NbVP (Pnma), (210)-oriented surface, P-terminated, with Nb beneath by r2SCAN → directionally averaged tensile surface stress 2.2 N/m
Mg8Rh2Pd (C2/m), (11-1) surface, ending in Mg over Mg and Mg by r2SCAN → directionally averaged tensile surface stress 1.2 N/m
Sr2CrReO6 (Fm-3m), (110) surface, ending in half a plane of O over Sr2CrReO2 by r2SCAN → directionally averaged tensile surface stress -0.6 N/m
Cs5Cd2Tl11 (Amm2), (010)-oriented surface, terminated by a half layer of Cs, with a half layer of Cs and 2 Tl beneath by r2SCAN → directionally averaged tensile surface stress 0.2 N/m
Hg2ZnTe3 (Cc), (010) surface, ending in Te over HgZnTe by r²SCAN+rVV10 → directionally averaged tensile surface stress 0.4 N/m
Ba5Au2In (I4/mcm), (102)-oriented surface, Au-terminated, with Ba beneath by r2SCAN → directionally averaged tensile surface stress 0.3 N/m
MnRhSi (Pnma), (101)-oriented surface, MnSi-terminated, with Mn beneath by r2SCAN → directionally averaged tensile surface stress 0.8 N/m
Zr5AgSn3 (P63/mcm), (0001)-oriented surface, terminated by a half layer of Zr2Ag, with Zr3Sn3 beneath by r2SCAN → directionally averaged tensile surface stress 1.4 N/m
C2H16N4O18P2U2 (P-1), (01-1)-oriented surface, O-terminated, with OHN beneath by r²SCAN+rVV10 → directionally averaged tensile surface stress 0.1 N/m
CsCl-type CaPd (Pm-3m), (111) surface, ending in half a plane of Ca over Pd by r2SCAN → directionally averaged tensile surface stress 0.8 N/m
Sr3Fe2O8 (C2/m), (110)-oriented surface, terminated by a half layer of Sr, with Sr and O beneath by r2SCAN → directionally averaged tensile surface stress 0.1 N/m
cubic SrSi2, (110)-oriented surface, terminated by a half layer of Sr, with SrSi2 beneath by r2SCAN → directionally averaged tensile surface stress 1.4 N/m
Co9Si4B2 (I-42m), (110)-oriented surface, terminated by a half layer of CoSi2, with 2 Co beneath by r2SCAN → directionally averaged tensile surface stress 1.5 N/m
Mg4Pd3Au (R-3m), (10-11)-oriented surface, terminated by a half layer of Au, with Mg beneath by r2SCAN → directionally averaged tensile surface stress 1.1 N/m
Ba3Fe2PtO9 (C2/m), (20-1)-oriented surface, terminated by a half layer of BaO, with FeO2, BaO and PtO2 beneath by r2SCAN → directionally averaged tensile surface stress -1.1 N/m
C2H5AgN2O5 (P21/c), (010)-oriented surface, terminated by 2 O, with H beneath by r²SCAN+rVV10 → directionally averaged tensile surface stress 0.2 N/m